First-principles data

PBEsol gives a neutral arsenic self-interstitial in zirconium palladium arsenide ZrPdAs (P31m, No. 157) (pure-element reservoirs, 27-atom supercell) a defect formation enthalpy ΔHf of 3.4 eV.
PBEsol predicts that a tin-for-antimony substitution (next to 3 Ga and 1 In) in InGa7P6Sb2 (Pm, No. 6) (on 1 of 4 sublattice sites) (remark: doubtful) has a substitutional energy of 0.6 eV.
optB88-vdW predicts that the (110) surface plane of Hf-Zr-Mo-Zn compound HfZrMoZn (F-43m, No. 216) (9.3 Å thick film) (remark: doubtful: it includes the strain energy of another functional's geometry) has a surface energy γ of 1.9 J m-2.
LDA gives the (010) surface plane of Ti-Al compound TiAl5 (Cmmm, No. 65) (12.5 Å thick film) a density of electronic states g(E) within roughly 0.2 eV on either side of the Fermi level of 0.485 states/eV per atom.